First-principles data

Q: What does PBE+D3 give for chalcopyrite MgSiN2?
A: The volume is 11 Å³/atom.